Mg6AgZn3 intermetallic (space group No. 186) | r2SCAN | ratio of the second-greatest to the greatest of the three principal plasma energies 0.82 | share of sunlight that a flat surface absorbs 16 % | transmittance of daylight through a film 10 nm thick 20 % | plasmonic quality −ε1/ε2 at 300 nm 2.49 | reflectance at 300 nm 78 % | contrast of the reflectance between polarisations at 300 nm 6 points
PdAl3O6H2 (space group No. 164) | r2SCAN | ratio of the second-greatest to the greatest of the three principal plasma energies 1 | share of sunlight that a flat surface absorbs 76 % | transmittance of daylight through a film 200 nm thick 17 % | plasmonic quality −ε1/ε2 at 555 nm 0.00 | reflectance at 555 nm 11 % | contrast of the reflectance between polarisations at 555 nm 5 points
AgPd2Al5O10H2 (space group No. 166) | r2SCAN | ratio of the second-greatest to the greatest of the three principal plasma energies 1 | share of sunlight that a flat surface absorbs 75 % | transmittance of daylight through a film 200 nm thick 10 % | plasmonic quality −ε1/ε2 at 555 nm 0.00 | reflectance at 555 nm 15 % | contrast of the reflectance between polarisations at 555 nm 3 points
Ca2Th4P5 (calcium thorium phosphide) (space group No. 164) | r2SCAN | ratio of the second-greatest to the greatest of the three principal plasma energies 1 | share of sunlight that a flat surface absorbs 55 % | transmittance of daylight through a film 200 nm thick 1 % | plasmonic quality −ε1/ε2 at 555 nm 0.00 | reflectance at 555 nm 24 % | contrast of the reflectance between polarisations at 555 nm 1 points
Na5Ca3Pd intermetallic (space group No. 189) | r2SCAN | ratio of the second-greatest to the greatest of the three principal plasma energies 0.97 | share of sunlight that a flat surface absorbs 17 % | transmittance of daylight through a film 10 nm thick 72 % | plasmonic quality −ε1/ε2 at 633 nm 3.58 | reflectance at 633 nm 85 % | contrast of the reflectance between polarisations at 633 nm 3 points
SrAl4 intermetallic (space group No. 139) | r2SCAN | ratio of the second-greatest to the greatest of the three principal plasma energies 1 | share of sunlight that a flat surface absorbs 40 % | transmittance of daylight through a film 10 nm thick 13 % | plasmonic quality −ε1/ε2 at 350 nm 1.10 | reflectance at 350 nm 72 % | contrast of the reflectance between polarisations at 350 nm 6 points
BaMgSnBi (space group I4/mmm) | r2SCAN+rVV10 | ratio of the second-greatest to the greatest of the three principal plasma energies 1 | share of sunlight that a flat surface absorbs 56 % | transmittance of daylight through a film 10 nm thick 48 % | plasmonic quality −ε1/ε2 at 1550 nm 1.50 | reflectance at 1550 nm 68 % | contrast of the reflectance between polarisations at 1550 nm 54 points
NiCu3Ga4Al4 intermetallic (space group No. 160) | r2SCAN | ratio of the second-greatest to the greatest of the three principal plasma energies 1 | share of sunlight that a flat surface absorbs 31 % | transmittance of daylight through a film 10 nm thick 19 % | plasmonic quality −ε1/ε2 at 633 nm 0.45 | reflectance at 633 nm 66 % | contrast of the reflectance between polarisations at 633 nm 1 points
Hf3Sn5S12 (hafnium tin sulfide) (space group No. 166) | r2SCAN+rVV10 | ratio of the second-greatest to the greatest of the three principal plasma energies 1 | share of sunlight that a flat surface absorbs 67 % | transmittance of daylight through a film 200 nm thick 6 % | plasmonic quality −ε1/ε2 at 555 nm 0.00 | reflectance at 555 nm 21 % | contrast of the reflectance between polarisations at 555 nm 17 points
Li2Cu5Zn5 (space group P3m1) | r2SCAN | ratio of the second-greatest to the greatest of the three principal plasma energies 1 | share of sunlight that a flat surface absorbs 16 % | transmittance of daylight through a film 10 nm thick 54 % | plasmonic quality −ε1/ε2 at 532 nm 3.01 | reflectance at 532 nm 83 % | contrast of the reflectance between polarisations at 532 nm 4 points
Ta2S (tantalum sulfide) (space group No. 129) | r2SCAN | ratio of the second-greatest to the greatest of the three principal plasma energies 1 | share of sunlight that a flat surface absorbs 42 % | transmittance of daylight through a film 10 nm thick 28 % | plasmonic quality −ε1/ε2 at 633 nm 0.18 | reflectance at 633 nm 57 % | contrast of the reflectance between polarisations at 633 nm 13 points
Ca4Ti2Ta3N9 (space group P-3m1) | r2SCAN | ratio of the second-greatest to the greatest of the three principal plasma energies 1 | share of sunlight that a flat surface absorbs 54 % | transmittance of daylight through a film 200 nm thick 2 % | plasmonic quality −ε1/ε2 at 555 nm 0.00 | reflectance at 555 nm 22 % | contrast of the reflectance between polarisations at 555 nm 9 points